## WS2 grown at 900 °C with anion share 0.7, incorporating 15% WSe2 and 10^20.6 niobium atoms per cm³
VASP (PBEsol with hybrid band edges) results
log₁₀(p/cm⁻³): 20.60
dopant supersaturation: 0.170 eV